First-principles data

Formula & Space group & Method & Result & measured \\
\hline
tetragonal SnAg$_2$MgS$_4$ & P-42m, #111 & r2SCAN+D3(BJ)-ATM & softest optical mode frequency at q = 0 (negative if unstable) 27.46 cm⁻¹ & - \\
cubic copper & Fm-3m, #225 & r2SCAN+D3(BJ) & density of states within about 0.2 eV of the Fermi energy 0.281 states/eV per atom; Fermi velocity averaged over the Fermi surface 11.48 10⁵ m/s; free-carrier plasma energy averaged over all directions 9.373 eV; directionally averaged resistivity–mean free path product 6.464 10⁻¹⁶ Ω m² & plasma energy = 8.9 eV \\